GFN1-xTB (tight binding) run on GaAl3P2As2 in Amm2 finished: VRH shear modulus G = 33.45 GPa, Hill Young's modulus EH = 86.12 GPa, Poisson's ratio (Voigt–Reuss–Hill average) = 0.287, Vickers hardness predicted by an empirical model = 5.051 GPa, longitudinal wave velocity of the polycrystalline aggregate = 5.698 km s⁻¹, transverse wave speed cT in a polycrystalline solid = 3.113 km s⁻¹
r²SCAN run on MgFeCr4O8 in Imm2, neutral vacant O site (site 2 of 4), supercell size: 28 atoms, reference: pure elements (remark: doubtful: it includes the strain energy of another functional's geometry) finished: formation energy = 5.16 eV
HISS run on ZrMo2N3 in P6_3/mcm finished: near-Fermi-level density of states (DOS, window half-width ≈ 0.4 eV) = 0.388 states/eV per atom
r²SCAN run on Pt4NiAl4Co in Amm2 finished: mean bond length at the Co site for 14-fold coordination = 2.817 angstrom
GGA-PBEsol run on Sr5Ca2 in C2/m finished: K0 = 14 GPa
HISS run on CoRhTe2Br2 in Pm finished: electron band mass = 0.45 m_0
r2SCAN+D3(BJ) run on In4AlP2Sb3 in Imm2, (010) slab, thickness t = 4.4 Å (remark: doubtful: it includes the strain energy of another functional's geometry) finished: surface energy = 0.55 J m⁻²
r2SCAN+rVV10 run on sodium nickel oxide in P2_1/c, (010) slab, thickness t = 6.0 Å (remark: doubtful: it includes the strain energy of another functional's geometry) finished: surface energy = 1.40 J m⁻²
rSCAN run on Cs2LiIrBr6 in P-3m1 (remark: doubtful: it includes the strain energy of another functional's geometry) finished: E_f = -1.46 eV per atom
MVS run on Ca2In5Ga in I4/mmm finished: near-Fermi-level density of states (DOS, window half-width ≈ 0.4 eV) = 0.425 states/eV per atom
GGA-PBEsol run on Co5Si in P4/mmm, (101) slab, thickness t = 5.0 Å finished: net spin moment = 1.16 Bohr magnetons per atom
r2SCAN+D3(BJ) run on ZrVSe4 in P2/m finished: lowest zone-center optical phonon frequency (negative if imaginary) = 92.66 cm-1
HSE06 run on HfNb2TiO8 in Pm, F substitutional on O (site 4 of 8), 1 out of 16 finished: near-Fermi-level density of states (DOS, window half-width ≈ 0.4 eV) = 0.195 states/eV per atom
r2SCAN+SOC run on ZrNbGa in I4/mmm, (100) slab, thickness t = 9.6 Å (remark: doubtful: it includes the strain energy of another functional's geometry) finished: surface energy = 2.26 J m⁻²
BEEF-vdW run on V3Mo8 in C2/m, (100) slab, thickness t = 4.7 Å finished: near-Fermi-level density of states (DOS, window half-width ≈ 0.2 eV) = 1.064 states/eV per atom
HSE06 run on HfZrO in P21/c, Nb substituting for Zr, 1 in 8 finished: near-Fermi-level density of states (DOS, window half-width ≈ 0.4 eV) = 0.253 states/eV per atom